DFT results

the reaction CH3CH(CH3)OH* → CH3CH(CH2)OH* + H* on Ru(0001) precovered with 4.9 C2H5 per nm², 1.02 nm² cell / harmonic transition-state theory on rev-vdW-DF2 (remark: this method missed its lab check on clean surfaces' barriers; the layer has a lower arrangement that the search missed; the search may have missed a lower arrangement of the layer; any barrier to entering the layer is left out; may be too fast, as any rise to the separated fragments isn't counted) / log10 of the reactive sticking coefficient at 300 °C, neglecting site blocking by the layer -6.9
reaction Mo(C6H6)2* → Mo(cyclo[CCHCHCHCHCH])(C6H6)* + H* on Mo(321) precovered with 10.8 H per nm², 1.67 nm² of surface per periodic cell / harmonic transition-state theory on RPBE//rev-vdW-DF2 (remark: may be too fast, as any rise to the separated fragments isn't counted) / log10 of the reactive sticking coefficient at 300 °C, neglecting site blocking by the layer -8.9
the reaction SiH4* → SiH3* + H* on Rh(111) precovered with 2.5 Me-amd per nm², 1.57 nm² cell, Me-amd: N,N'-dimethylacetamidinate / harmonic transition-state theory on optB88-vdW//rev-vdW-DF2 (remark: the same calculation in rev-vdW-DF2 missed its lab check on clean surfaces' barriers; the path may rise further; only an estimate, as no saddle converged) / log10 of the reactive sticking coefficient at 300 °C, neglecting site blocking by the layer -1.1